Computed values

compound	symmetry	method	result
Ca8Rh2Sn	C2/m	DFT (r2SCAN)	resistivity times mean free path along worst axis 44.3 ×10⁻¹⁶ Ω m²
monoclinic Ca2CuGa3	Cm	DFT (r2SCAN)	resistivity times mean free path along worst axis 23.8 ×10⁻¹⁶ Ω m²
tetragonal ScRu4B4	I41/acd	DFT (r2SCAN)	resistivity times mean free path along worst axis 23.4 ×10⁻¹⁶ Ω m²
Fe4Co3	I4/mmm	DFT (r2SCAN)	resistivity times mean free path along worst axis 12.6 ×10⁻¹⁶ Ω m²; spin polarisation of current 83 %
La8CoRuIr2	P2/m	DFT (r2SCAN)	resistivity times mean free path along worst axis 32.6 ×10⁻¹⁶ Ω m²
monoclinic MoCr5Rh6	P2/m	DFT (r2SCAN)	resistivity times mean free path along worst axis 15.3 ×10⁻¹⁶ Ω m²
tetragonal CoPt	P4/nmm	DFT (r2SCAN)	resistivity times mean free path along worst axis 14.0 ×10⁻¹⁶ Ω m²; spin polarisation of current 28 %
monoclinic Pt2AuZn6	C2/m	DFT (r2SCAN)	resistivity times mean free path along worst axis 14.6 ×10⁻¹⁶ Ω m²
orthorhombic Fe5Si3	Cmmm	DFT (r2SCAN)	resistivity times mean free path along worst axis 174 ×10⁻¹⁶ Ω m²
rhombohedral La2PdAl3	R-3m	DFT (r2SCAN)	resistivity times mean free path along worst axis 17.1 ×10⁻¹⁶ Ω m²
tetragonal MgNiSi	P4/nmm	DFT (r2SCAN)	resistivity times mean free path along worst axis 11.9 ×10⁻¹⁶ Ω m²
LaNi4Al8	I4/mmm	DFT (r2SCAN)	resistivity times mean free path along worst axis 19.2 ×10⁻¹⁶ Ω m²
Mg8Pt2Cu	C2/m	DFT (r2SCAN)	resistivity times mean free path along worst axis 15.3 ×10⁻¹⁶ Ω m²
Ti3Ni2Ga3	P-62m	DFT (r2SCAN)	resistivity times mean free path along worst axis 26.1 ×10⁻¹⁶ Ω m²
hexagonal Co6InAs4	P-6m2	DFT (r2SCAN)	resistivity times mean free path along worst axis 38.2 ×10⁻¹⁶ Ω m²
monoclinic Ag3ZnGa7	C2/m	DFT (r2SCAN)	resistivity times mean free path along worst axis 15.4 ×10⁻¹⁶ Ω m²
rhombohedral Au4SnP10	R3m	DFT (r2SCAN)	resistivity times mean free path along worst axis 337 ×10⁻¹⁶ Ω m²
monoclinic Hf2TiRh4As4	Pm	DFT (r2SCAN)	resistivity times mean free path along worst axis 47.6 ×10⁻¹⁶ Ω m²
Nb2Ni9Zn	P4/mmm	DFT (r2SCAN)	resistivity times mean free path along worst axis 60.9 ×10⁻¹⁶ Ω m²
monoclinic Sr2LaSe3	C2/m	r2SCAN+rVV10	resistivity times mean free path along worst axis 31.9 ×10⁻¹⁶ Ω m²
tetragonal NiPd3Se4	P42/m	DFT (r2SCAN)	resistivity times mean free path along worst axis 831 ×10⁻¹⁶ Ω m²
tetragonal Sc9InAl2	P4/mmm	DFT (r2SCAN)	resistivity times mean free path along worst axis 31.1 ×10⁻¹⁶ Ω m²; spin polarisation of current 20 %
monoclinic SrGa2Bi	P21/m	r2SCAN+rVV10	resistivity times mean free path along worst axis 31.9 ×10⁻¹⁶ Ω m²
hexagonal ZrAlB4	P6/mmm	DFT (r2SCAN)	resistivity times mean free path along worst axis 15.8 ×10⁻¹⁶ Ω m²